crystal, space group, case, method, remark, result, experiment
AlGaInP3, P3m1, "(11-20) surface, 7.9-Å-thick slab", LDA, -, EA 4.39 eV, -
FeCo2Ni3, C2/m, "(100) surface, 8.0 Å film", GGA-PBEsol, -, work function 5.08 eV, -
ordered Rb0.5K0.5H, R-3m, -, PET-OMAD-S (machine-learned potential), -, elastic modulus C44 8.85 GPa; Poisson's ratio (Hill) 0.204; polycrystalline longitudinal elastic wave velocity vl 3.267 km/s; S-wave velocity of the polycrystalline material 1.992 km/s; θD from elastic constants 226.6 K, -
cinnabar (HgS), P3221, "(10-10) surface, 8.3 Å film", HSE, -, calculated VBM–CBM gap 1.98 eV, bulk HgS (P3121): band gap 2.0 eV (red form)
C15 Mo2Zr, -, "neutral V_Zr, 24-atom host supercell, Mo-rich regime", r²SCAN, -, ΔEf 5.33 eV, -
ordered Hg0.25Zn0.75S0.5Se0.5, Amm2, -, PBE+D3, doubtful: it includes the strain energy of another functional's geometry, E_form -0.60 eV per atom, -
ordered MoSe1.25Te0.75, P3m1, "S_Se (site 2 of 5), site fraction 1/15", PET-MAD-S 1.6+D3(BJ) (machine-learned potential), -, substitution energy E_sub -0.39 eV, -
zinc-blende gallium arsenide, -, "(110) surface, 4.0-Å-thick slab", HSEsol, -, calculated minimum vertical band gap 2.468 eV, bulk GaAs (F-43m): band gap 1.43 eV (bulk)
wurtzite zinc oxide, P6_3mc, "(10-10) surface, 5.6-Å-thick slab", PBE+D3, -, calculated VBM–CBM gap 1.53 eV, "bulk ZnO (hexagonal, P63mc): band gap 3.3 eV"
Ga2AlAsSb2, Imm2, "(100) surface, 8.6 Å film", SCAN, -, calculated minimum vertical band gap 0.592 eV, -
AsNbSi, -, "slab cut parallel to the (100) plane, approximately 10 Å thick, with Ge on the outermost As sites", GGA-PBEsol, -, average nearest-neighbour interatomic distance 2.566 Å; thickness d from the bottommost to the topmost atom 8.720 Å; distance from a substituted site to the nearest host atom in the film 2.667 Å, -
KLaS4Si, P2_1/m, -, r²SCAN, -, calculated maximum bandgap in the neighbourhood of the Fermi energy 3.070 eV; calculated ε(lowest unoccupied) − ε(highest occupied) 3.070 eV, -